scalar-relativistic MP2 run on Mg–Pt pair (neutral atoms, isolated), lowest-energy state found, with respect to the isolated atoms (remark: not checked against measurements; lacks spin-orbit coupling, which matters here) finished: interaction energy (0.9 Å apart) = 175.0 eV, interaction energy (1 Å apart) = 111.3 eV, interaction energy (1.1 Å apart) = 70.92 eV, interaction energy (1.2 Å apart) = 44.90 eV, interaction energy (1.3 Å apart) = 28.30 eV, interaction energy (1.5 Å apart) = 10.17 eV
scalar-relativistic r2SCAN run on Na–Ir pair (neutral atoms, isolated), lowest-energy state found, with respect to the isolated atoms (remark: not checked against measurements; lacks spin-orbit coupling, which matters here) finished: interaction energy (1.5 Å apart) = 9.890 eV, interaction energy (1.6 Å apart) = 6.239 eV, interaction energy (1.8 Å apart) = 1.800 eV, interaction energy (2 Å apart) = -0.342 eV, interaction energy (2.2 Å apart) = -1.434 eV
scalar-relativistic CCSD(T) run on Zr–Tl pair (neutral atoms, isolated), lowest-energy state found, with respect to the isolated atoms (remark: not checked against measurements) finished: interaction energy (0.35 Å apart) = 10894.4 eV
scalar-relativistic Hartree-Fock run on an isolated pair of neutral Sr and Tl atoms, lowest electronic state found, relative to the separate atoms (remark: not checked against measurements) finished: interaction energy (0.35 Å apart) = 10455.3 eV, interaction energy (0.4 Å apart) = 7216.4 eV, interaction energy (0.45 Å apart) = 5069.2 eV, interaction energy (0.5 Å apart) = 3611.9 eV, interaction energy (0.6 Å apart) = 1975.8 eV, interaction energy (0.7 Å apart) = 1165.5 eV
scalar-relativistic LDA run on an isolated pair of neutral C and Ti atoms, lowest electronic state found, relative to the separate atoms (remark: not checked against measurements) finished: interaction energy (0.1 Å apart) = 9684.1 eV, interaction energy (0.125 Å apart) = 6794.5 eV, interaction energy (0.15 Å apart) = 5005.9 eV, interaction energy (0.2 Å apart) = 2944.2 eV, interaction energy (0.25 Å apart) = 1843.0 eV, interaction energy (0.3 Å apart) = 1213.0 eV
scalar-relativistic ωB97M-V run on Na–V pair (neutral atoms, isolated), lowest-energy state found, with respect to the isolated atoms (remark: not checked against measurements) finished: interaction energy (1 Å apart) = 57.35 eV, interaction energy (1.1 Å apart) = 37.17 eV, interaction energy (1.2 Å apart) = 23.90 eV, interaction energy (1.3 Å apart) = 15.44 eV, interaction energy (1.4 Å apart) = 10.11 eV, interaction energy (1.5 Å apart) = 6.748 eV
scalar-relativistic CCSD(T) run on H–Cu pair (neutral atoms, isolated), lowest-energy state found, with respect to the isolated atoms (remark: not checked against measurements) finished: interaction energy (0.25 Å apart) = 398.0 eV, interaction energy (0.3 Å apart) = 254.7 eV, interaction energy (0.35 Å apart) = 168.1 eV, interaction energy (0.4 Å apart) = 114.2 eV, interaction energy (0.45 Å apart) = 79.57 eV, interaction energy (0.5 Å apart) = 56.63 eV
scalar-relativistic Hartree-Fock run on P–Pb pair (neutral atoms, isolated), lowest-energy state found, with respect to the isolated atoms (remark: not checked against measurements) finished: interaction energy (0.3 Å apart) = 7304.8 eV, interaction energy (0.35 Å apart) = 4942.3 eV, interaction energy (0.4 Å apart) = 3453.8 eV, interaction energy (0.45 Å apart) = 2465.1 eV, interaction energy (0.5 Å apart) = 1799.2 eV, interaction energy (0.6 Å apart) = 1025.4 eV
scalar-relativistic CCSD(T) run on Cr–Ag pair (neutral atoms, isolated), lowest-energy state found, with respect to the isolated atoms (remark: not checked against measurements; less sure, as one determinant describes the pair poorly) finished: interaction energy (1.8 Å apart) = 3.334 eV
scalar-relativistic Hartree-Fock run on N–Fe pair (neutral atoms, isolated), lowest-energy state found, with respect to the isolated atoms (remark: not checked against measurements) finished: interaction energy (0.125 Å apart) = 8959.8 eV, interaction energy (0.15 Å apart) = 6514.7 eV, interaction energy (0.2 Å apart) = 3717.6 eV, interaction energy (0.25 Å apart) = 2290.3 eV, interaction energy (0.3 Å apart) = 1507.0 eV, interaction energy (0.35 Å apart) = 1046.1 eV
scalar-relativistic ωB97M-V run on C–P pair (neutral atoms, isolated), lowest-energy state found, with respect to the isolated atoms (remark: not checked against measurements) finished: interaction energy (0.3 Å apart) = 970.8 eV, interaction energy (0.35 Å apart) = 673.3 eV, interaction energy (0.4 Å apart) = 477.5 eV, interaction energy (0.45 Å apart) = 346.6 eV, interaction energy (0.5 Å apart) = 257.5 eV, interaction energy (0.6 Å apart) = 151.9 eV
scalar-relativistic Hartree-Fock run on Ne–Tl pair (neutral atoms, isolated), lowest-energy state found, with respect to the isolated atoms (remark: not checked against measurements; lacks spin-orbit coupling, which matters here) finished: interaction energy (2.6 Å apart) = 0.287 eV, interaction energy (2.8 Å apart) = 0.152 eV, interaction energy (3 Å apart) = 0.081 eV